Computed values

We ran a calculation of effective masses (r²SCAN on HSE06's structure, without spin-orbit coupling) on BaY2O4 (Pnma) and found that its distance from the electrons' edge to the other spin's is 0.00 eV, its electrons' distance to the next band at their edge is 0.67 eV, its holes' least distance to the next band, among the states near their edge is 0.00 eV, its hole mass in the lightest direction is 2.71 mₑ, its hole mass in the heaviest direction is 4.50 mₑ and its distance from the holes' edge to the other spin's is 0.00 eV.
When AlGaLiNO2 (Cmc2_1) is calculated with a calculation of effective masses (r²SCAN on HSE06's structure, without spin-orbit coupling), the distance from the electrons' edge to the other spin's is 0.00 eV, the electrons' distance to the next band at their edge is 2.83 eV, the holes' least distance to the next band, among the states near their edge is 0.50 eV, the hole mass in the lightest direction is 0.37 mₑ, the distance from the holes' edge to the other spin's is 0.00 eV and the holes' distance to the next band at their edge is 0.58 eV.
When BeCN2 (Pna2_1) is calculated with a calculation of effective masses (r²SCAN on HSE06's structure, without spin-orbit coupling), the distance from the electrons' edge to the other spin's is 0.00 eV, the electrons' distance to the next band at their edge is 1.18 eV, the holes' least distance to the next band, among the states near their edge is 0.21 eV, the hole mass in the lightest direction is 0.39 mₑ, the hole mass in the heaviest direction is 1.69 mₑ and the distance from the holes' edge to the other spin's is 0.00 eV.
We ran a calculation of effective masses (r²SCAN on HSE06's structure, without spin-orbit coupling) on B6Mg4O13 (I-43m) and found that its distance from the electrons' edge to the other spin's is 0.00 eV, its electrons' distance to the next band at their edge is 3.73 eV, its holes' least distance to the next band, among the states near their edge is 0.00 eV, its hole mass in the lightest direction is 6.31 mₑ, its hole mass in the heaviest direction is 6.31 mₑ and its distance from the holes' edge to the other spin's is 0.00 eV.
We ran a calculation of effective masses (r²SCAN on HSE06's structure, without spin-orbit coupling) on ordered LiGa0.8Al2.2O2N2 (Pmc2_1) and found that its distance from the electrons' edge to the other spin's is 0.00 eV, its electrons' distance to the next band at their edge is 1.26 eV, its holes' least distance to the next band, among the states near their edge is 0.01 eV, its hole mass in the lightest direction is 0.60 mₑ, its distance from the holes' edge to the other spin's is 0.00 eV and its holes' distance to the next band at their edge is 0.08 eV.
We ran r2SCAN on Cu2O2Sr (I4_1/amd) and found that its distance from the electrons' edge to the other spin's is 0.00 eV, its electrons' distance to the next band at their edge is 0.08 eV, its holes' least distance to the next band, among the states near their edge is 0.00 eV, its hole mass in the lightest direction is 1.42 mₑ, its hole mass in the heaviest direction is 5.54 mₑ and its distance from the holes' edge to the other spin's is 0.00 eV.
When boron nitride (P6_3mc) is calculated with a calculation of effective masses (r²SCAN on HSE06's structure, without spin-orbit coupling), the distance from the electrons' edge to the other spin's is 0.00 eV, the electrons' distance to the next band at their edge is 0.39 eV, the holes' least distance to the next band, among the states near their edge is 0.00 eV, the hole mass in the lightest direction is 0.86 mₑ, the hole mass in the heaviest direction is 1.24 mₑ and the distance from the holes' edge to the other spin's is 0.00 eV.
We ran a calculation of effective masses (r²SCAN on HSE06's structure, without spin-orbit coupling) on BeGaSiN3 (Cc) and found that its distance from the electrons' edge to the other spin's is 0.00 eV, its electrons' distance to the next band at their edge is 0.81 eV, its holes' least distance to the next band, among the states near their edge is 0.00 eV, its hole mass in the lightest direction is 1.48 mₑ, its hole mass in the heaviest direction is 2.63 mₑ and its distance from the holes' edge to the other spin's is 0.00 eV.
We ran a calculation of effective masses (r²SCAN on HSE06's structure, without spin-orbit coupling) on zinc cyanamide (I-42d) and found that its distance from the electrons' edge to the other spin's is 0.00 eV, its electrons' distance to the next band at their edge is 1.06 eV, its holes' least distance to the next band, among the states near their edge is 0.01 eV, its hole mass in the lightest direction is 1.12 mₑ, its hole mass in the heaviest direction is 4.95 mₑ and its distance from the holes' edge to the other spin's is 0.00 eV.